Simulation summary

With optB88-vdW, we obtain for MgZn3Zr4Rh4 (space group I4mm) (-0.8% uniaxial strain along [001]) a calculated band gap of 0.00 eV.
With PBEsol+D3(BJ), we obtain for Zn4AsPN6 (space group Cm) (+2% biaxial strain in the (010) plane) a calculated band gap of 1.91 eV.
With PBEsol+DMFT, we obtain for Ti3Sn (space group I4/mmm) a calculated band gap of 0.00 eV.
Calculations on orthorhombic palladium silver oxide PdAgO2 (space group Pmmm, no. 47) ((001) biaxial strain, ε_∥ = +2%, ε_⊥ = 0) with HSE06 yield a calculated band gap of 0.00 eV.
Calculations on monoclinic indium aluminum phosphide InAl4P5 (space group Cm, no. 8) with DSH yield a calculated band gap of 2.55 eV.
Calculations on orthorhombic magnesium calcium oxide MgCa3O4 (space group Cmmm, no. 65) with HSE06 yield a calculated band gap of 5.59 eV.
With PBEsol, we obtain for trigonal calcium gallium silicide CaGa2Si2 (space group P-3m1, no. 164) (keeping the LaGa2Si2 lattice) a calculated band gap of 0.00 eV.
With HSE06, we obtain for monoclinic Li2ZnSnSe2Te2 (space group C2, no. 5) (keeping the Li2CdSnSe2Te2 lattice) a calculated band gap of 1.57 eV.
Calculations on monoclinic Ta3Nb3As3Sb2P (space group C2, no. 5) (P = 2 GPa) with HSE06 yield a calculated band gap of 0.00 eV.
With HSE06, we obtain for TaNbCo2Si2 (space group P-4m2) (+1.5% biaxial strain in the (001) plane, other dimensions held) (remark: doubtful: the step to a band edge, which was taken from another method's bands, may not hold here) a calculated band gap of 1.66 eV.
With SCAN0, we obtain for hexagonal magnesium boronitride (Mg3BN3) (space group P63/mmc, no. 194) (P = 12 GPa) a calculated band gap of 3.65 eV.
Calculations on Ta3VW2C3 (space group P3m1) with PBEsol yield a calculated band gap of 0.00 eV.